First-principles data

DFT (r2SCAN) run on hexagonal Sc3RhPdGa3Ge (No. 174) finished: color coordinate L* = 77, a* value = 2, b* = 3, C*ab = 3
DFT (r2SCAN) run on cubic IrPdCuGa (No. 216) finished: color coordinate L* = 78, a* value = 1, b* = -1, C*ab = 1
r²SCAN+rVV10 run on monoclinic Ag2SnSe2 (No. 15) finished: color coordinate L* = 78, a* value = -1, b* = 6, C*ab = 6
DFT (r2SCAN) run on Pd2AgAl (P4/mmm) finished: color coordinate L* = 81, a* value = 5, b* = 6, C*ab = 8
DFT (r2SCAN) run on tetragonal La12AgAl3 (No. 123) finished: color coordinate L* = 88, a* value = -2, b* = 3, C*ab = 4
DFT (r2SCAN) run on hexagonal TbPdTl (No. 189) finished: color coordinate L* = 77, a* value = -2, b* = 6, C*ab = 6
DFT (r2SCAN) run on rhombohedral Zr2AgZn16 (No. 160) finished: color coordinate L* = 77, a* value = 2, b* = -2, C*ab = 3
DFT (r2SCAN) run on monoclinic Ba2Mg5Zn4 (No. 12) finished: color coordinate L* = 85, a* value = 0.00, b* = 3, C*ab = 3
DFT (r2SCAN) run on tetragonal CuIn2AsS2 (No. 119) finished: color coordinate L* = 60, a* value = -4, b* = 0.00, C*ab = 4
DFT (r2SCAN) run on orthorhombic Ba2Ag5Zn5 (No. 47) finished: color coordinate L* = 88, a* value = 0.00, b* = 2, C*ab = 2
r²SCAN+rVV10 run on monoclinic Nb2NiSe4S2 (No. 12) finished: color coordinate L* = 67, a* value = -3, b* = 5, C*ab = 6
DFT (r2SCAN) run on tetragonal BaAg5Cd (No. 119) finished: color coordinate L* = 89, a* value = -2, b* = 11, C*ab = 12